First-principles data

harmonic transition-state theory on rev-vdW-DF2 gives the reaction Zn(C2H5)* + H* → Zn* + C2H6* on Ru(0001) (remark: this method missed its lab check on barriers) a lg(kf/s⁻¹) at 200 °C, site-normalised, unit coverages of -0.8, a lg(kf/s⁻¹) at 300 °C, site-normalised, unit coverages of 1.6, a lg(kf/s⁻¹) at 400 °C, site-normalised, unit coverages of 3.2 and a log10 of the reverse rate constant in s⁻¹ at 300 °C, per site at unit coverages of 0.9. harmonic transition-state theory on rev-vdW-DF2 predicts that SiH2(ads) → SiH(ads) + H(ads) on Si-terminated C54-phase TiSi2(111) (remark: this method missed its lab check on barriers; the surface itself rearranges) has a log10 k_fwd (s⁻¹) at 200 °C of 9.2, a log10 k_fwd (s⁻¹) at 300 °C of 9.7, a log10 k_fwd (s⁻¹) at 400 °C of 10.2 and a log10 of the reverse rate constant in s⁻¹ at 300 °C, per site at unit coverages of 9.2. harmonic transition-state theory on r2SCAN+rVV10//rev-vdW-DF2 gives the reaction TiCpCl3* + SiCl3* → TiCpCl2* + SiCl4* on Si-terminated TiSi(210) (axes b < c < a) (remark: the same calculation in rev-vdW-DF2 missed its lab check on barriers) a lg(kf/s⁻¹) at 200 °C, site-normalised, unit coverages of 1.1, a lg(kf/s⁻¹) at 300 °C, site-normalised, unit coverages of 3.1, a lg(kf/s⁻¹) at 400 °C, site-normalised, unit coverages of 4.5 and a log10 of the reverse rate constant in s⁻¹ at 300 °C, per site at unit coverages of 12.2. harmonic transition-state theory on rev-vdW-DF2 predicts that the reaction CCHCHCCHO* → CHCCHCHC* + O* on Rh(211) (remark: this method missed its lab check on barriers) has a log10 k_fwd (s⁻¹) at 200 °C of 4.6, a log10 k_fwd (s⁻¹) at 300 °C of 6.0, a log10 k_fwd (s⁻¹) at 400 °C of 7.0 and a log10 of the reverse rate constant in s⁻¹ at 300 °C, per site at unit coverages of 2.7. harmonic transition-state theory on RPBE//rev-vdW-DF2 gives the reaction TiF2* + H* → TiF* + HF* on Al-terminated Al3Ti(110) (remark: the saddle is only one stage's, and another may be higher; DFT didn't follow the whole path) a lg(kf/s⁻¹) at 200 °C, site-normalised, unit coverages of -5.8, a lg(kf/s⁻¹) at 300 °C, site-normalised, unit coverages of -2.2, a lg(kf/s⁻¹) at 400 °C, site-normalised, unit coverages of 0.3 and a log10 of the reverse rate constant in s⁻¹ at 300 °C, per site at unit coverages of 8.6. harmonic transition-state theory on RPBE//rev-vdW-DF2 predicts that on Mo(321), the step SiH2OC(CH3)(CHC(CH3)(O))(a) → acac(a) + SiH2(a) (acac: acetylacetonate) has a log10 k_fwd (s⁻¹) at 200 °C of 10.1, a log10 k_fwd (s⁻¹) at 300 °C of 10.8, a log10 k_fwd (s⁻¹) at 400 °C of 11.2 and a log10 of the reverse rate constant in s⁻¹ at 300 °C, per site at unit coverages of 2.6. harmonic transition-state theory on r2SCAN+rVV10//rev-vdW-DF2 predicts that Hf(HCl)NCl2(ads) → HfNCl2(ads) + HCl(ads) on mixed-terminated (Hf/N) HfN(100) (remark: the same calculation in rev-vdW-DF2 missed its lab check on barriers; freeing the products takes more than this barrier; a reactant or product has no intact minimum) has a log10 k_fwd (s⁻¹) at 200 °C of 11.4, a log10 k_fwd (s⁻¹) at 300 °C of 11.6 and a log10 k_fwd (s⁻¹) at 400 °C of 11.7. harmonic transition-state theory on RPBE//rev-vdW-DF2 gives the reaction cyclo[CCCHCHCHCH]* → CCHCHCHCHC* on Ir(111) a log10 k_fwd (s⁻¹) at 200 °C of 3.0, a log10 k_fwd (s⁻¹) at 300 °C of 4.8, a log10 k_fwd (s⁻¹) at 400 °C of 6.1 and a log₁₀ of the backward rate constant kb (s⁻¹) at 300 °C of 4.9. harmonic transition-state theory on rev-vdW-DF2 predicts that the reaction Al(CH3CH(CH2)CH3)2(dmap)* → Al(CH3CH(CH2)CH3)(dmap)* + CH3CH(CH2)CH3* on Al/Ni-terminated NiAl(110) (dmap: 1-dimethylamino-2-propoxide) (remark: this method missed its lab check on barriers) has a log10 k_fwd (s⁻¹) at 200 °C of 7.5, a log10 k_fwd (s⁻¹) at 300 °C of 8.4, a log10 k_fwd (s⁻¹) at 400 °C of 9.0, a log10 of the reverse rate constant in s⁻¹ at 300 °C, per site at unit coverages of 7.3 and a reactive sticking coefficient at 300 °C (log10) of 0.0. harmonic transition-state theory on optB88-vdW//rev-vdW-DF2 gives the decomposition of chemisorbed or physisorbed CH3NH to surface-bound CH2NH and H on Co/Si-terminated CoSi(100) (remark: the same calculation in rev-vdW-DF2 missed its lab check on barriers) a log10 k_fwd (s⁻¹) at 200 °C of 3.6, a log10 k_fwd (s⁻¹) at 300 °C of 5.2, a log10 k_fwd (s⁻¹) at 400 °C of 6.3 and a log10 of the reverse rate constant in s⁻¹ at 300 °C, per site at unit coverages of 8.1. harmonic transition-state theory on RPBE//rev-vdW-DF2 gives the reaction Mo(Cp)* → Mo(cyclo[CCHCHCHCH])* + H* on Si-terminated hexagonal MoSi2(10-11) a log10 k_fwd (s⁻¹) at 200 °C of -5.3, a log10 k_fwd (s⁻¹) at 300 °C of -2.3, a log10 k_fwd (s⁻¹) at 400 °C of -0.1 and a log10 of the reverse rate constant in s⁻¹ at 300 °C, per site at unit coverages of -0.6. harmonic transition-state theory on RPBE//rev-vdW-DF2 predicts that the surface reaction SiCl3CH3_ads → CH3_ads + SiCl3_ads over Cu(111) (remark: a lower path, on which other bonds change too, may exist; only an estimate, as no saddle converged; further bonds break past the saddle; the reactant is unbound in this method, so this means little) has a log10 k_fwd (s⁻¹) at 200 °C of -11.1, a log10 k_fwd (s⁻¹) at 300 °C of -6.8 and a log10 k_fwd (s⁻¹) at 400 °C of -3.7. harmonic transition-state theory on rev-vdW-DF2 gives the decomposition of chemisorbed or physisorbed SiH3I to surface-bound SiH3 and I on Si/Ti-terminated Ti5Si3(0001) (remark: this method missed its lab check on barriers; the program warned about an electronic state; an adsorbate has partly split; it probably has a faster way to split) a log10 k_fwd (s⁻¹) at 200 °C of 7.5, a log10 k_fwd (s⁻¹) at 300 °C of 8.3 and a log10 k_fwd (s⁻¹) at 400 °C of 8.9. harmonic transition-state theory on rev-vdW-DF2 gives I abstraction from SiI2N(C(CH3)(NCH3))(CH3)* by the Si-terminated CoSi2(111) surface to give SiIN(C(CH3)(NCH3))(CH3)* and I* (remark: this method missed its lab check on barriers) a log10 k_fwd (s⁻¹) at 200 °C of 10.3, a log10 k_fwd (s⁻¹) at 300 °C of 10.7, a log10 k_fwd (s⁻¹) at 400 °C of 11.0 and a log10 of the reverse rate constant in s⁻¹ at 300 °C, per site at unit coverages of 7.1. harmonic transition-state theory on optB88-vdW//rev-vdW-DF2 predicts that H2O_ads → OH_ads + H_ads on silicon-terminated tetragonal WSi2(112) (remark: the same calculation in rev-vdW-DF2 missed its lab check on barriers) has a log10 k_fwd (s⁻¹) at 200 °C of 9.4, a log10 k_fwd (s⁻¹) at 300 °C of 9.8, a log10 k_fwd (s⁻¹) at 400 °C of 10.1, a log10 of the reverse rate constant in s⁻¹ at 300 °C, per site at unit coverages of -4.3 and a reactive sticking coefficient at 300 °C (log10) of -2.1. harmonic transition-state theory on r2SCAN+rVV10//rev-vdW-DF2 gives the reaction CCC* → C2* + C* on Ni/Si-terminated NiSi(111) (remark: the same calculation in rev-vdW-DF2 missed its lab check on barriers; a much lower path may exist) a log10 k_fwd (s⁻¹) at 200 °C of -9.8, a log10 k_fwd (s⁻¹) at 300 °C of -5.7 and a log10 k_fwd (s⁻¹) at 400 °C of -2.8. harmonic transition-state theory on RPBE//rev-vdW-DF2 gives the surface reaction H2O(ads) + O(ads) → 2 OH(ads) on Al/Rh-terminated RhAl(110) a lg(kf/s⁻¹) at 200 °C, site-normalised, unit coverages of 8.7, a lg(kf/s⁻¹) at 300 °C, site-normalised, unit coverages of 9.2, a lg(kf/s⁻¹) at 400 °C, site-normalised, unit coverages of 9.6 and a log10 of the reverse rate constant in s⁻¹ at 300 °C, per site at unit coverages of 9.1. harmonic transition-state theory on r2SCAN+rVV10//rev-vdW-DF2 gives Al(N(CH3)2)3F* → Al(N(CH3)2)2F* + N(CH3)2* on the Al/Ir-terminated IrAl(110) surface (remark: the same calculation in rev-vdW-DF2 missed its lab check on barriers) a log10 k_fwd (s⁻¹) at 200 °C of 7.4, a log10 k_fwd (s⁻¹) at 300 °C of 8.4, a log10 k_fwd (s⁻¹) at 400 °C of 9.1 and a log10 of the reverse rate constant in s⁻¹ at 300 °C, per site at unit coverages of 3.0. harmonic transition-state theory on rev-vdW-DF2 gives the reaction Ru(Me-amd)* → Ru* + Me-amd* on Ru/Si-terminated CsCl-type RuSi(110) (Me-amd: N,N'-dimethylacetamidinate) (remark: this method missed its lab check on barriers) a log10 k_fwd (s⁻¹) at 200 °C of 3.7, a log10 k_fwd (s⁻¹) at 300 °C of 5.0, a log10 k_fwd (s⁻¹) at 400 °C of 5.9 and a log10 of the reverse rate constant in s⁻¹ at 300 °C, per site at unit coverages of 8.6. harmonic transition-state theory on RPBE//rev-vdW-DF2 gives the reaction MoI4* + SiH3* → MoI3* + SiH3I* on Si-terminated Mo3Si(110) (remark: a lower minimum lies just before the saddle; only an estimate, as no saddle converged) a lg(kf/s⁻¹) at 200 °C, site-normalised, unit coverages of 2.2, a lg(kf/s⁻¹) at 300 °C, site-normalised, unit coverages of 4.1 and a lg(kf/s⁻¹) at 400 °C, site-normalised, unit coverages of 5.4. harmonic transition-state theory on optB88-vdW//rev-vdW-DF2 gives the surface reaction Al(N(CH3)2)3(ads) + TiCl4(ads) → Al(N(CH3)2)3Cl(ads) + TiCl3(ads) on Al-terminated γ-TiAl(110) (remark: the same calculation in rev-vdW-DF2 missed its lab check on barriers) a lg(kf/s⁻¹) at 200 °C, site-normalised, unit coverages of 2.6, a lg(kf/s⁻¹) at 300 °C, site-normalised, unit coverages of 4.5, a lg(kf/s⁻¹) at 400 °C, site-normalised, unit coverages of 5.8 and a log10 of the reverse rate constant in s⁻¹ at 300 °C, per site at unit coverages of 7.5. harmonic transition-state theory on r2SCAN+rVV10//rev-vdW-DF2 gives the decomposition of surface-bound CCH2CH2CH(O)CHC to surface-bound CCHCH2CH(O)CHC and hydrogen adatom on W(110) (remark: the same calculation in rev-vdW-DF2 missed its lab check on barriers) a log10 k_fwd (s⁻¹) at 200 °C of 10.1, a log10 k_fwd (s⁻¹) at 300 °C of 10.7, a log10 k_fwd (s⁻¹) at 400 °C of 11.1 and a log10 of the reverse rate constant in s⁻¹ at 300 °C, per site at unit coverages of 6.8. harmonic transition-state theory on r2SCAN+rVV10//rev-vdW-DF2 gives the reaction (CH3)3CNH* → CH3C(CH3)NH* + CH3* on N/Ti-terminated TiN(100) (remark: the same calculation in rev-vdW-DF2 missed its lab check on barriers) a log10 k_fwd (s⁻¹) at 200 °C of -3.5, a log10 k_fwd (s⁻¹) at 300 °C of -0.5, a log10 k_fwd (s⁻¹) at 400 °C of 1.5 and a log10 of the reverse rate constant in s⁻¹ at 300 °C, per site at unit coverages of 3.1. harmonic transition-state theory on rev-vdW-DF2 predicts that CH2C* dissociation into CH2* and C* on the Si-terminated TaSi2(10-12) surface (remark: this method missed its lab check on barriers) has a log10 k_fwd (s⁻¹) at 200 °C of 1.5, a log10 k_fwd (s⁻¹) at 300 °C of 3.5 and a log10 k_fwd (s⁻¹) at 400 °C of 4.9.